Computed values

| formula | space group | case | method | remark | result |
|---|---|---|---|---|---|
| clean anatase TiO2(101) | - | surface Ti atom (bonded to 5 O, and to Cl of the adsorbate; 0.8 Å below the adsorbate-free surface's top heavy atom) beside intact adsorbed Si2Cl6, coverage 0.86 × 10¹⁴ cm⁻² | PBEsol ΔSCF on r²SCAN+rVV10 geometries | its lab check passed, but had no case like this; at best metastable, as a reacted form is lower; less sure for a transition metal in a compound | binding energy offset of the titanium 2p3/2 photoemission peak from the substrate's own peak -0.14 eV |
| amorphous gallium zinc oxide with an atomic Ga:Zn ratio of 5:1 | - | Ga atom (bonded to 4 O at 1.83 to 1.91 Å), undefected host, quenched structure no. 6 | HSE06 on r²SCAN geometries | such values missed their lab check; a learned potential made the glass | ⁷¹Ga QCC (C_Q) -19.5 MHz |
| hexagonal La2O3 | P-3m1 | F on O's site next to Zr on La's site, charge +1, spin 1/2, on the O site with 6 La at a mean 2.73 Å, about C1 symmetry, nucleus: La with 7 O at 2.31 to 2.80 Å, 3.73 Å from the atom with the most spin | r²SCAN on HSE06 geometries | hardly checked against measurements for such a metal; the isotropic part lacks core polarization | isotropic hyperfine constant a_iso of ¹³⁹La 45.9 MHz; lanthanum-139 axial hyperfine parameter b (with A∥ = a + 2b) -0.87 MHz |
| O vacancy in the interfacial region between an amorphous Al2O3 film and the ZnO(11-20) substrate | - | ZnO side of interface 2, d = 0.6 Å, NN = 1 Al + 3 Zn | HISS | one site in one model; shallow levels aren't counted | charge state with minimum formation energy at the ZnO VBM 2 e; stable defect charge state at EF = EC of ZnO 0.00 e |